## Ba2MgSe2F2 in P-4m2
DFT-PBEsol results
computed Eg^dir: 2.611 eV

## CdTeSe2 in C2/m
rev-vdW-DF2 results
average DOS within approximately ±0.2 eV of the Fermi level: 0.156 states/eV per atom
polycrystalline shear modulus in the Voigt-Reuss-Hill approximation: 18.81 GPa
polycrystalline Young's modulus (Hill): 49.89 GPa
isotropic Poisson ratio (VRH): 0.326
vL (polycrystal): 3.414 km s⁻¹
polycrystalline shear wave velocity: 1.735 km s⁻¹

## ordered TaW0.2Mo0.8 in P4/mmm
DFT-HSE06 results
computed Eg: 0.00 eV

## MoCoGe in Pnma
SevenNet-l3i5 (machine-learned potential) results
remark: without LO-TO splitting
maximum zone-center phonon frequency (no LO-TO splitting): 294 cm⁻¹

## C4H5NO4S in P-1, +2% biaxial strain in the (100) plane
r2SCAN+D3(BJ) results
longest H–neighbour distance in the first coordination sphere: 1.092 Å
out-of-plane strain normal to (100): -2.206 %

## YCoGa5 in P4/mmm
DFT-r2SCAN results
average DOS within approximately ±0.2 eV of the Fermi level: 0.249 states/eV per atom

## LiTiCoSn in F-43m, with the lattice vectors of LiTiRhSn
optPBE-vdW results
bulk modulus B0: 76 GPa

## Zr2PdSi2 in P4/mbm
r2SCAN+rVV10 results
remark: doubtful: it includes the strain energy of another functional's geometry
energy difference ΔE with respect to the C2/m phase: 28.00 meV atom⁻¹

## Pb2Mg2SSe3 in P4mm, at 4.5 GPa
WC results
average electron effective mass: 0.24 m_e

## GdRuGe2 in P21/m
DFT-PBEsol results
volume: 19.1 Å³ per atom

## ordered In0.875Ga0.125Sb in P-4m2, -0.8% uniaxial deformation along [110]
DFT-r2SCAN results
a-axis length: 4.592 Å
lattice parameter c: 26.09 Å
ρ_calc: 5.576 g/cm³
average nearest-neighbour interatomic distance: 2.809 Å
shortest Ga–neighbor distance in the first coordination shell: 2.715 Å
longest Ga–neighbour distance in the first coordination sphere: 2.715 Å

## SnCd4Se2Te3 in R3m
PET-MAD-S 1.6 (machine-learned potential) results
E_f: -0.47 eV per atom

## AuCuO2 in R-3m
MACE-MPA-0 (machine-learned potential) results
volume: 14.6 Å³ per atom

## LaNb2Al4 in I4/mmm
MVS results
average DOS within approximately ±0.2 eV of the Fermi level: 0.760 states/eV per atom

## SnMo3S2Se6 in P3m1
r2SCAN+D3(BJ) results
ρ_calc: 6.255 g/cm³
average nearest-neighbour interatomic distance: 2.545 Å
a-axis length: 3.340 Å
lattice parameter c: 25.95 Å
average distance from the Sn site to its 6 nearest neighbors: 2.706 Å

## Pb2Hg2S3Te in Pmmm
SevenNet-l3i5 (machine-learned potential) results
frequency of the lowest Γ-point optical mode (negative values denote imaginary frequencies): -101.4 cm⁻¹

## Cs2CrClBr5 in I4mm, spins antiparallel between neighbouring (001) planes
DFT-HSE06 results
highest spin moment of any atom: 2.440 μ_B

## C6H12N4O8Ge in P-1
r2SCAN+D3(BJ) results
frequency of the lowest Γ-point optical mode (negative values denote imaginary frequencies): 28.37 cm⁻¹
average high-frequency dielectric constant: 2.507
direction-averaged n(0): 1.583

## ordered MgS0.5Se0.5 in I41/amd
DFT-r2SCAN results
computed Eg^dir: 2.921 eV

## Cu4AlGa2BS8 in C2, -1.5% (001) biaxial strain, out-of-plane dimension fixed
DFT-PBEsol results
remark: doubtful: two programs disagree under PBEsol
strain energy per atom: 5.758 meV atom⁻¹

## HfTi5Ga2O2 in Amm2
DFT-HSE06 results
average DOS within approximately ±0.2 eV of the Fermi level: 0.446 states/eV per atom

## SrCaCu4O4 in I-4m2, +4.5% shear deformation between [100] and [001]
DFT-PBEsol results
average electron effective mass: 0.26 m_e

## La2AlLuO6 in Pm
DFT-PBEsol results
E_f: -3.36 eV per atom

## AlIn5N5As in P-6m2
r2SCAN+rVV10 results
reflectivity R(λ = 589 nm): 34.27 %
real refractive index (589 nm): 3.579
imaginary refractive index (589 nm): 0.903
real refractive index (193 nm): 1.859
imaginary refractive index (193 nm): 1.789

## C4H4O2 in P-1
optB88-vdW results
remark: doubtful
harmonic mean of the directional hole effective masses: 3.426 m_e

## NbFe3Te4 in P-43m
DFT-HSE06 results
magnetization M: 1.12 μB per atom

## Li2Ba2BiSb in Imma, +2% (001) biaxial strain, out-of-plane dimension fixed
GW (G0W0@r2SCAN) results
computed Eg^dir: 0.986 eV

## Li14Mn2O9 in P-3, under biaxial strain of +1% in the (0001) plane
DFT-r2SCAN results
computed Eg: 2.51 eV

## V4WCr3N4 in Amm2
WC results
remark: doubtful: it includes the strain energy of another functional's geometry
E_f: -0.96 eV per atom

## CoNiAlSi2 in P2/c
DFT-HSE06 results
remark: doubtful: it includes the strain energy of another functional's geometry
E_f: -0.45 eV per atom

## Li9NSe3 in Pm-3m
WC results
computed Eg: 2.17 eV

## Ti2RuNiBi2 in I-42d, under biaxial strain of +0.8% in the (001) plane
DFT-HSE06 results
computed Eg: 0.63 eV